Calculations on Ba$_{4}$CuZn in P4/mmm, no. 123 with HSE03+SOC yield a computed band gap of 0.00 eV. With r2SCANh, we obtain for Y$_{3}$CuPbS$_{7}$ in P6$_{3}$, no. 173 a computed band gap of 1.49 eV. With r²SCAN, we obtain for HfSSe in P3m1, no. 156 a computed band gap of 0.68 eV. Calculations on HgHfBr$_{6}$ in R$\bar{3}$, no. 148 (cell parameters taken from HgHfCl$_{6}$) with DFT-LDA yield a computed band gap of 1.50 eV. With HSEsol+SOC, we obtain for Zn2Pb2Bi3As in C2 a computed band gap of 0.00 eV. Calculations on CoSi in Pnma (+1.2% biaxial strain in the (001) plane) with GGA-PBEsol yield a computed band gap of 0.00 eV. With GGA-PBEsol, we obtain for Mg$_{2}$NiO$_{3}$ in Immm, no. 71 a computed band gap of 1.37 eV. With r²SCAN, we obtain for BeMg3S2Te2 in R3m a computed band gap of 2.13 eV. With HSEsol, we obtain for KLi5F6 in C2/m a computed band gap of 9.53 eV. With MS1, we obtain for chalcopyrite AgGaSe2 in I-42d a computed band gap of 0.57 eV. Experimentally, it has a band gap of 1.83 eV. With HSE, we obtain for Cd$_{3}$ZnSTe$_{3}$ in R3m, no. 160 a computed band gap of 1.17 eV. Calculations on PrTeF in P4/nmm, no. 129 with GGA-PBEsol yield a computed band gap of 0.00 eV.